| Compound | System | Method | Remark | Minimum E_seg with respect to an equivalent bulk Al3Sc site (negative if bound) [eV] |
|---|---|---|---|---|
| L12 Al3Sc Σ5 (310)[001] symmetric tilt boundary with Mg replacing Al | 0.95 solute atoms per nm² | DFT (r2SCAN) | not checked against measurements | -0.34 |